DFT results

Q: What does HSE06 on r2SCAN geometries give for an O atom (bonded to 2 In and 1 Zn; 2.91 Å from the defect) at an O vacancy (charge 0; the missing O was bonded to 3 In; nearest metals In at 1.4 Å, In at 2.1 Å, In at 2.2 Å, Ga at 3.1 Å and Zn at 3.3 Å) in amorphous In-Ga-Zn-O (In:Ga:Zn = 2:3:1) (remark: such values missed their lab check; a learned potential made the glass)?
A: The nuclear quadrupole coupling constant C_Q of ¹⁷O is 5.32 MHz.

Q: What does PBE0-D3(BJ)//ωB97X-D3(BJ) give for the formation of Cr(OHCH2O)(OH)Cl2 from CrO2Cl2 and CH3OH via gas-phase addition (remark: not checked against measurements)?
A: The ΔHr(T = 298 K) is -232.7 kJ/mol.

Task: estimate the HSE06 ΔSCF on r2SCAN geometries result for an In atom (with a share of the trapped electrons; neighbours O at 2.11, 2.12 and 2.20 Å; nearest metal Zn at 3.06 Å; 1.71 Å from the defect) at an O vacancy with one H 2.7 Å away (charge -1; as H on metal; the missing O was bonded to 2 In and 2 Zn; the metals nearest to the vacant site are In at 1.7 Å, Zn at 1.9 Å, In at 2.0 Å, Zn at 2.7 Å and Ga at 3.6 Å) in amorphous In-Ga-Zn-O (In:Ga:Zn = 5:1:6) (remark: not checked against measurements; a learned potential made the glass; it may ionize in a larger cell; metals trap two of the electrons, and in HSE06 such forms are almost never as stable as charge +1; without the cell's charged background, about 0.2 eV higher per unit of positive charge).
Answer: XPS chemical shift ΔEb of the In 3d level relative to its mean in the defect-free film -0.79 eV

Q: What does r2SCAN+rVV10 give for rock-salt MgO with 4 Be for Mg in 16 formula units (one quasi-random cell, (111) film clamped to the lattice of VN, space group P1, pseudocubic axes a ≤ b ≤ c) (remark: this method missed its lab check; for one orientation of the dopants; the film keeps a shear from its dopants' order; r2SCAN+rVV10 missed a lab check of how strain shifts anatase's soft mode)?
A: The ω_soft (E ∥ a) is 487 cm⁻¹ and the proportion of the ionic dielectric response along c arising from the soft phonon is 0.10.

Q: What does r2SCAN+rVV10 give for a Se atom (in C5H14OSbSeSi; bonded to Si and Sb) of the adsorbed product of the step O-Sb(OEt)2* + Se(SiMe3)2 → O-Sb(OEt)(Se(SiMe3))* + SiMe3(OEt) (earlier: Sb(OEt)3 binds at O-H and loses OEt as EtOH) on (101) face of alpha-cristobalite SiO2 carrying 4.9 hydroxyls per square nanometre as single silanols (surface concentration Γ = 0.61 nm⁻²) (remark: the product may have lower forms)?
A: The r(Se-Si) is 2.31 Å, the r(Se-Sb) is 2.54 Å and the z coordinate relative to the highest non-hydrogen atom of the slab without adsorbate is 2.6 Å.

Q: What does PBEsol give for wurtzite AlN with Zn on 16.7% of the cation sites and Ti on 16.7% of the cation sites ((0001) film at +1% biaxial strain, one quasi-random Al32Zn8Ti8N48 cell, uniform polarization reversal through the layered hexagonal structure) (remark: not checked against measurements)?
A: The barrier height for polarization switching is 228.5 meV per formula unit, the relative energy of the reversed state (initial state = 0, dopants not redistributed) is -2.4 meV per formula unit and the spontaneous polarisation along c, taken as half the switched charge is 122.7 μC/cm².

Q: What does r2SCAN+rVV10//rev-vdW-DF2 give for SiI4* → SiI3* + I* on the Si-terminated Mo5Si3(110) surface (remark: the same calculation in rev-vdW-DF2 missed its lab check; the barrier may be too low, as DFT didn't follow the whole path; it probably has a faster way to split)?
A: The activation barrier relative to the adsorbed reactant is 0.38 eV and the apparent activation barrier, referenced to the gas-phase reactant is -2.26 eV.

Q: What does r2SCAN+rVV10 give for Al-doped antipolar orthorhombic Pbca HfO2 with 12.5% Al on the cation sites and 3.12% charge-compensating O vacancies on the O sites (lattice-matched to the polar phase's (001) plane under -2% biaxial strain, own minimum-energy orientation, cation disorder from a single Hf28Al4O62 SQS) (remark: not checked against measurements; a more distorted form of the stress-free polar phase is lower)?
A: The energy relative to the polar orthorhombic Pca2_1 film is -26.4 meV per formula unit.

Q: What does LAK with a full core hole on r2SCAN geometries give for an O atom (neighbours Ga at 1.88 Å (which has 4 O), Zn at 1.99 Å (4 O), Zn at 2.08 Å (5 O), Zn at 2.20 Å (4 O); 2.79 Å from the defect) at an O vacancy (charge 0; the missing O was bonded to 2 In and 2 Zn; nearest metals Zn at 1.4 Å, In at 1.8 Å, Zn at 2.3 Å, In at 3.1 Å and Zn at 3.2 Å) in amorphous In-Ga-Zn oxide (In:Ga:Zn = 1:3:2) (1 eV broadening, energy scale calibrated to ZnO's measured peak) (remark: such values missed their lab check; a learned potential made the glass)?
A: The photon energy of the 5th of 5 absorption maxima at the oxygen K edge is 547.4 eV.

Q: What does ωB97M-V/SMD//B3LYP-D4 give for the aqueous cleavage of the Si-Si bond of SiF3-SiH2CH3 (a cluster model of carbon-doped silicon) by F⁻ (3 further explicit waters, etchant at 1 mol/L, associative path) (remark: this method missed its lab check; no saddle was found, so a constrained structure stands in for it)?
A: The ΔE_elec of TS1 (Si-F formation) vs. separated reactants is -27.8 kJ/mol.

Q: What does ωB97M-V/SMD//B3LYP-D4 give for the solution-phase Si-Si bond oxidation of SiH2(SiH3)-SiH3 (Si cluster model, oxidizer: H2SO5, solvent: water) (+3 explicit H2O, [preassociated etchant] = 1 M, one-step oxidation) (remark: this method missed its lab check)?
A: The ΔG‡ component at 25 °C from the electronic energy in vacuum is 195.4 kJ/mol, the implicit solvation contribution to the free energy barrier at 25 °C is -107.9 kJ/mol, the ZPE part of the Gibbs barrier (25 °C) is -4.7 kJ/mol, the ΔH_therm contribution to ΔG‡(25 °C) is 0.2 kJ/mol and the entropic contribution (−TΔS‡) to the Gibbs free energy of activation at 25 °C is 51.3 kJ/mol.

Q: What does DD-r2SCAN give for interstitial N in HfZrO4 [Pc] (net spin 1 μB at charge +4 and 0 μB at charge +3, in a metastable form at charge +3) (remark: one charge is never the lowest (negative U); an unsure charge correction; from an extrapolated curve; such barriers missed their lab check, and real ones can be far lower)?
A: The Marcus barrier for conduction-band electron capture by the +4 charge state is 1.65 eV.